monoclinic HfO2 [P21/c], Sn on Hf's site next to interstitial N, charge +2, spin 1/2, about C1 symmetry, nucleus: Hf with 7 O at 2.06 to 2.27 Å and 1 N at 2.38 Å, 2.38 Å from the atom with the most spin
functional: DD-PBE0 on HSE06 geometries
remark: the isotropic part lacks core polarization
A_iso(¹⁷⁷Hf): -8.51 MHz
dipolar ¹⁷⁷Hf hyperfine coupling constant T (A∥ = a_iso + 2T): -0.66 MHz